DFT results

r²SCAN predicts that Sc6Zn5Ge (Cmmm) has a unscreened plasma energy of free electrons of 2.96 eV, a least unscreened plasma energy over polarisations of 2.62 eV, a lowest plasmon of 14.02 eV, a sunlight absorbed by an opaque piece of 48 %, a daylight through a 10 nm film of 25 % and a width of hyperbolic range of 0.00 eV. r²SCAN+rVV10 predicts that SrTa3Se6 (P63/mcm) has a unscreened plasma energy of free electrons of 2.08 eV, a least unscreened plasma energy over polarisations of 1.29 eV, a lowest plasmon of 0.74 eV, a width of clear window above plasmon of 0.98 eV, a sunlight absorbed by an opaque piece of 71 % and a daylight through a 10 nm film of 45 %. r²SCAN gives MgIr2B2 (I4/mmm) a unscreened plasma energy of free electrons of 3.34 eV, a least unscreened plasma energy over polarisations of 2.51 eV, a lowest plasmon of 8.94 eV, a sunlight absorbed by an opaque piece of 52 %, a daylight through a 10 nm film of 17 % and a width of hyperbolic range of 0.00 eV. r²SCAN gives AuZnIn4 (P4/mmm) a unscreened plasma energy of free electrons of 7.09 eV, a lowest plasmon of 10.92 eV, a plasmonic quality −ε1/ε2 at 633 nm of 1.1, a sunlight absorbed by an opaque piece of 21 %, a daylight through a 10 nm film of 15 % and a width of hyperbolic range of 0.00 eV. r²SCAN gives V5C2 (C2/c) a unscreened plasma energy of free electrons of 2.14 eV, a least unscreened plasma energy over polarisations of 1.67 eV, a lowest plasmon of 13.05 eV, a sunlight absorbed by an opaque piece of 40 %, a daylight through a 10 nm film of 17 % and a width of hyperbolic range of 0.00 eV. r²SCAN gives ZrCuAl2 (P4/mmm) a unscreened plasma energy of free electrons of 4.87 eV, a least unscreened plasma energy over polarisations of 4.60 eV, a lowest plasmon of 16.25 eV, a sunlight absorbed by an opaque piece of 47 %, a daylight through a 10 nm film of 31 % and a width of hyperbolic range of 0.00 eV. r²SCAN predicts that Hf2ZnAl3 (R-3m) has a unscreened plasma energy of free electrons of 3.37 eV, a least unscreened plasma energy over polarisations of 3.25 eV, a lowest plasmon of 15.98 eV, a sunlight absorbed by an opaque piece of 44 %, a daylight through a 10 nm film of 16 % and a width of hyperbolic range of 0.00 eV. r²SCAN+rVV10 predicts that YSbTe (I4/mmm) has a unscreened plasma energy of free electrons of 4.09 eV, a least unscreened plasma energy over polarisations of 0.82 eV, a lowest plasmon of 16.00 eV, a sunlight absorbed by an opaque piece of 51 %, a daylight through a 10 nm film of 47 % and a width of hyperbolic range of 0.65 eV. r²SCAN predicts that YRh4Ag (F-43m) has a unscreened plasma energy of free electrons of 4.67 eV, a lowest plasmon of 9.40 eV, a plasmonic quality −ε1/ε2 at 633 nm of 0.62, a sunlight absorbed by an opaque piece of 29 %, a daylight through a 10 nm film of 23 % and a mean interband ε2 from 800 to 2500 nm of 65. r²SCAN gives ThCo2Si2 (I4/mmm) a unscreened plasma energy of free electrons of 4.30 eV, a least unscreened plasma energy over polarisations of 3.80 eV, a lowest plasmon of 16.63 eV, a sunlight absorbed by an opaque piece of 51 %, a daylight through a 10 nm film of 32 % and a width of hyperbolic range of 0.00 eV. r²SCAN predicts that La4Au2N (Cmce) has a unscreened plasma energy of free electrons of 2.51 eV, a least unscreened plasma energy over polarisations of 1.30 eV, a lowest plasmon of 11.49 eV, a plasmonic quality −ε1/ε2 at 633 nm of 0.35, a sunlight absorbed by an opaque piece of 45 % and a daylight through a 10 nm film of 40 %. r²SCAN predicts that NiAlP (F-43m) has a unscreened plasma energy of free electrons of 2.69 eV, a lowest plasmon of 19.75 eV, a sunlight absorbed by an opaque piece of 59 %, a daylight through a 10 nm film of 32 % and a mean interband ε2 from 800 to 2500 nm of 7.9. r²SCAN predicts that SrPd2Si2 (P4/nmm) has a unscreened plasma energy of free electrons of 5.19 eV, a least unscreened plasma energy over polarisations of 3.53 eV, a lowest plasmon of 14.87 eV, a plasmonic quality −ε1/ε2 at 633 nm of 1.2, a sunlight absorbed by an opaque piece of 31 % and a daylight through a 10 nm film of 43 %. r²SCAN predicts that Mg2Au8Ge (Immm) has a unscreened plasma energy of free electrons of 6.24 eV, a least unscreened plasma energy over polarisations of 5.69 eV, a plasmonic quality −ε1/ε2 at 633 nm of 0.93, a sunlight absorbed by an opaque piece of 26 %, a daylight through a 10 nm film of 26 % and a width of hyperbolic range of 0.00 eV. r²SCAN predicts that Ce3Ga4Cl (I4/mcm) has a unscreened plasma energy of free electrons of 2.18 eV, a least unscreened plasma energy over polarisations of 2.12 eV, a lowest plasmon of 13.25 eV, a sunlight absorbed by an opaque piece of 48 %, a daylight through a 10 nm film of 25 % and a width of hyperbolic range of 0.00 eV. r²SCAN predicts that La2Au3Ga4Sn (P-4m2) has a unscreened plasma energy of free electrons of 4.59 eV, a least unscreened plasma energy over polarisations of 2.94 eV, a lowest plasmon of 12.88 eV, a plasmonic quality −ε1/ε2 at 633 nm of 0.09, a sunlight absorbed by an opaque piece of 40 % and a daylight through a 10 nm film of 22 %.